Calculated properties

NiSi2 [Fm-3m], scandium diffusion by exchange with a vacancy, from substitutional Sc on the Ni sublattice plus an Ni vacancy, the most stable pair having Sc on an Si site | RPBE on r²SCAN geometries (remark: the same calculation in r2SCAN missed its lab check; an upper bound) | Q at fixed vacancy concentration 1.37 eV
amorphous In-Ga oxide (In:Ga = 2:1), O atom (bonded to 3 In and 1 Ga; 3.14 Å from the defect) at two interstitial H from a split H2 (charge 0; as one H on metal and a hydroxyl; the metals nearest to either H are In at 1.8 Å, Ga at 2.6 Å, In at 2.7 Å, In at 2.7 Å and In at 2.8 Å) | r2SCAN (remark: not checked against measurements; a learned potential made the glass; with the core hole its sign may differ) | initial-state oxygen 1s core-electron binding energy minus its mean value in the film without defects -0.14 eV | O 1s binding energy shift in the initial-state approximation, relative to the same atom without the defect -0.09 eV
aqueous cleavage of the Si-O bond of Si(OH)3-OAs(OH)2 (a cluster model of arsenic-doped oxide) by HO2⁻ (keeping its O-O bond), with 3 extra explicit water molecules and 1 M etchant, via an associative route | r²SCAN-D4/SMD//B3LYP-D4 (remark: this method missed its lab check; the change with temperature is unreliable) | log10 of the Eyring rate constant per bond (s⁻¹) at 80 °C and 1 M etchant 6.3
the reaction Rh(acac)(cod)* → Rh(cyclo[CCH2CH2CHCHCH2CH2CH])(acac)* + H* on Rh(211) precovered with 7.9 NH per nm², 1.78 nm² cell, acac: acetylacetonate, cod: 1,5-cyclooctadiene | optB88-vdW//rev-vdW-DF2 (remark: the same calculation in rev-vdW-DF2 missed its lab check on clean surfaces' barriers; the surface itself rearranges; the layer rearranges into a higher form than its reference, and a lower one may exist) | reaction barrier measured from the adsorbed reactant 1.41 eV
ordered AlSb0.75As0.25 [P-43m], Fe_i, ordered compound, μi set to the pure elements | rev-vdW-DF2 with HSE06 band edges (remark: a lower state may be missing; not checked against measurements) | formation energy (EF = Eg/2) 1.95 eV | thermodynamically stable charge state at EF = E_VBM + Eg/2 1 e
otherwise hydrogen-saturated 2×1 silicon (001) surface, band of the symmetric Ge-H stretch of GeH3 bonded to Ge (one mode per cell) at the reacting site after the step Ge2H6(g) → Ge2H5* + H* (at the two atoms of one dimer (bare Ge and bare Ge)), cell covering 2.4 square nanometres | PBEsol (remark: not checked against measurements; the product may have lower forms; rough, from few k-points) | IR intensity per cell summed over both in-plane directions 110 km/mol
•N≡Ga3 dangling bond with an added H, near the interface of Si3N4 on polar-face GaN, depth 1.0 Å in the GaN, N-polar (000-1) face against Si3N4, interface 2 | HSE06 (remark: one site in one model; the defect moves or rebonds away from this site; a lower structure may be missing; not checked against measurements) | passivation energy ΔE_pass w.r.t. molecular H2 at EF − E_VBM = Eg/2 in GaN (< 0 if exothermic) -1.24 eV
bare Mo(110), one impact of a neutral 35 eV Ar atom, incident along the normal, aimed at a point 0.1 Å from the middle of the widest gap between the top atoms, on a line that passes 1.56 Å from Mo at the top and 1.72 Å from Mo at the top, slab at 0 K | r²SCAN molecular dynamics (remark: one trajectory, not a mean) | outgoing kinetic energy of the scattered argon projectile 4.32 eV | E_out/Ein for reflected Ar 12.3 % | off-normal exit angle of the reflected Ar projectile 3 ° | change in flight direction of the Ar projectile on reflection 177 °
deposition of solid Pt from gaseous Pt(CH3)2(CO)2 and H2O by Pt(CH3)2(CO)2 + 2 H2O → Pt + 4 CO + 5 H2, with all other species gaseous | ωB97M-V with measured sublimation enthalpies (remark: this method missed its lab check) | reaction enthalpy at 298 K 2.62 eV
Si3N4 capped with SiO2, N atom (bonded to 3 Si at 1.73 to 1.79 Å; 2.5 Å from the defect's centre; 3.2 Å into the amorphous Si3N4 from the interface) at interstitial O (charge -2; 2.6 Å into the amorphous Si3N4 from the interface) in a stack | HSE06 ΔSCF (remark: atoms' shifts narrowly missed their lab check; one small model of the interface) | EB − ⟨EB⟩ for N 1s (average taken inside the amorphous Si3N4 without the defect) -1.68 eV
amorphous SiOₓ with x = 1.75 (modelled as Si40O70), reaction Si-O + HBr → Si-Br + H-O of one molecule with one Si-O bond, at one 1.64 Å bond picked for a low product, with the attacked Si bonded to 4 O, and the leaving O to 2 Si at an angle of 128° to the bond | r²SCAN on r²SCAN+rVV10 geometries (remark: not checked against measurements; the glass is a bond-switching model) | insertion energy of the intact molecule from the gas phase to a site beside the bond in the empty glass 0.19 eV
amorphous mixed oxide of indium, gallium and zinc in the atomic proportions 2:1:3, O atom (bonded to 2 In and 1 Ga; 2.68 Å from the defect) at an O vacancy (charge +2; the missing O was bonded to 2 In and 2 Zn; nearest metals In at 2.3 Å, In at 2.6 Å, Zn at 2.7 Å, Zn at 3.0 Å and Zn at 3.1 Å) | r2SCAN (remark: such values missed their lab check; a learned potential made the glass) | ¹⁷O quadrupolar coupling constant C_Q 3.32 MHz | ηQ 0.03
reaction iPr-amd* → CH3CH(CH3)NCCH3* + CH3CH(CH3)N* on Al/Cu-terminated θ-CuAl2(101), iPr-amd: N,N'-diisopropylacetamidinate | harmonic transition-state theory on optB88-vdW//rev-vdW-DF2 (remark: the same calculation in rev-vdW-DF2 missed its lab check on barriers) | log10 k_fwd (s⁻¹) at 200 °C 0.7 | log10 k_fwd (s⁻¹) at 300 °C 2.6 | log10 k_fwd (s⁻¹) at 400 °C 4.0 | base-10 logarithm of the per-site reverse rate constant in s⁻¹ at 300 °C and unit coverages -2.4
wurtzite AlN, (Li_Al–Ge_Al) defect complex, charge 0, spin 1/2, about Cs symmetry, nucleus: N with 4 Al at 1.89 to 1.91 Å, 2.88 Å from the atom with the most spin, mean of 2 alike | HSE06 | isotropic hyperfine parameter A_iso of ¹⁴N 3.55 MHz | ¹⁴N dipolar HFCC A_dip (A∥ = A_iso + 2A_dip) 2.51 MHz | ¹⁴N NQCC 0.20 MHz | quadrupolar asymmetry parameter ηQ 0.45 | net spin within the atom's Voronoi cell 0.043 electrons | s-orbital spin population in the atom's PAW sphere 0.002 electrons
CH3CH(CH3)OH* → CH3C(CH3)OH* + H* on Ir(111) precovered with 2.9 PF3/nm², 1.03 nm² of surface per periodic cell | harmonic transition-state theory on rev-vdW-DF2 (remark: this method missed its lab check on clean surfaces' barriers; may be too fast, as any rise to the separated fragments isn't counted) | log10 k_fwd (s⁻¹) at 200 °C 7.1 | log10 k_fwd (s⁻¹) at 300 °C 8.3 | log10 k_fwd (s⁻¹) at 400 °C 9.1
GaP [F-43m], Ni interstitial at the perfect screw dislocation, Burgers vector 1/2⟨110⟩, line along ⟨110⟩, core structure: glide set, reconstructed with a double period, one defect per 15.4 Å of line | r2SCAN (remark: this method missed its lab check in Si) | defect–dislocation binding energy for q = 0, positive for attraction 1.19 eV